Crystal & Symmetry & System & Theory & Result & experiment \\
\hline
W2Ga3 & P4/m & - & GGA-PBEsol & crystallographic density D$_x$ 12.74 g/cm^3; mean nearest-neighbor separation 2.555 Å; cell parameter a 6.465 Å; unit-cell parameter c 3.598 Å; average nearest-neighbor distance at the 12-coordinate W site 2.802 Å & - \\
ordered Ge$_{0.625}$Si$_{0.375}$ & P3m1 & +2.4% strain applied along the [1$\bar{1}$00] axis & GGA-PBEsol & strain energy 5.285 meV per atom; axial stress under uniaxial loading (tensile positive) 3.175 GPa & - \\
GeSi$_{13}$ & R3m & -2% strain applied along the [1$\bar{1}$00] axis & GFN1-xTB (tight binding) & strain energy 3.417 meV per atom; axial stress under uniaxial loading (tensile positive) -2.470 GPa & - \\
Ni$_3$Rh$_4$Fe$_7$ & Pm & - & RPBE & magnetic moment 1.5 μB per atom & - \\
Zr3C2 & P63/mmc & - & GGA-PBEsol & formation energy per atom -0.8 eV per atom & - \\
HgP$_4$ & P2$_1$/c & - & HSE & theoretical E$_g$ 1.2 eV & - \\
Cs2TaNbO6 & Fm-3m & - & GGA-PBEsol & formation energy per atom -2.5 eV per atom & - \\
FePt$_3$ & P4/mmm & (001) plane strained biaxially by +3.6%, remaining dimensions unchanged & LDA (VWN) & theoretical E$_g$ 0.0 eV & - \\
SnGe5N8 & R-3m & - & GLLB-SC & theoretical direct gap E$_g$,dir 1.983 eV & - \\
Ga$_2$Co$_3$Y & P6/mmm & - & GGA-PBE & magnetic moment 0.2 μB per atom & - \\
zinc-blende InAs & F$\bar{4}$3m & - & HSE03 & theoretical E$_g$ 0.0 eV & band gap = 0.36 eV (zinc blende) \\
Ga$_4$PBi$_2$Sb & I$\bar{4}$2m & at a pressure of 1.5 GPa & r²SCAN & V/N 27 Å3/atom & - \\